First-principles data

Be2 Cd3 S4 Te1(100) (#119), 3.9-Å-thick slab; PBE+D3(BJ); computed band gap 1.3 eV
Ge1 Si5 Ta3(001) (#5), 13.3-Å-thick slab; GGA-PBEsol; computed band gap 0.0 eV
K3SO2 (P3); HSE06@PBE; computed band gap 3.2 eV
Be6 Se5 Te1 (#8); GGA-PBE; computed band gap 2.4 eV
Cl1 In1 O1 (#59); PBEsol+D3; computed band gap 2.3 eV
Al1 As3 In2(100) (#119), 6.4-Å-thick slab; DFT-LDA; computed band gap 0.3 eV
ordered NiGe0.5Si0.5 (#26); revPBE; computed band gap 0.0 eV
ordered Sn0.5Ge0.5SSe (#6); HSE; computed band gap 1.0 eV
CsCl-type HfRu(110), 11.4-Å-thick slab; revPBE; computed band gap 0.0 eV
In1 Sc1 Se3 (#156); r2SCAN+D3(BJ); computed band gap 1.3 eV
zinc-blende AlN; RPBE; computed band gap 3.3 eV; vs experimental value: band gap 5.34 eV (zincblende)
NaLiSi4N6 (Cm); r2SCAN+D3(BJ); computed band gap 5.4 eV
Al1 As2 Br2 Nb1 (#6), nanosheet, layer count 1; MS2; computed band gap 0.6 eV
ordered Ga0.5Al0.5Sb (#26); HSE06@PBE; computed band gap 1.0 eV
O3 W1 (#63); HSE06@PBE; computed band gap 3.0 eV; vs experimental value: O3 W1 (γ, monoclinic I): band gap 2.6 eV (298 K)
Cu3 Ni2(001) (#71), 6.3-Å-thick slab; GGA-PBEsol; computed band gap 0.0 eV
zinc-blende CdSe (#216); PBE0@PBE; computed band gap 2.0 eV; vs experimental value: band gap 1.7 eV (zincblende, 300 K)
Co3 Fe3 Ge4 Li1 (#160); rSCAN; computed band gap 0.0 eV
ordered Hf0.5Zr0.5O2(010) (#59), 5.4-Å-thick slab; HSE06@PBE; computed band gap 4.3 eV
ordered In0.5Ga0.5As0.5Sb0.5(11-20) (#156), 8.6-Å-thick slab; GGA-PBEsol; computed band gap 1.0 eV
Al1 Ga1 N5 Sc1 Y2 (#8); DFT-LDA; computed band gap 0.8 eV
Al3PAsSb (Cm), (010) surface, 4.1 Å film; HSE06@PBE; computed band gap 2.5 eV
Ba2GeSi, (010) film, about 8 Å thick (on the ordered crystal's own axes), with As for the outermost Si; GGA-PBEsol; computed band gap 0.0 eV
NaLiCO3 (C2/m); HSE06@PBE; computed band gap 6.0 eV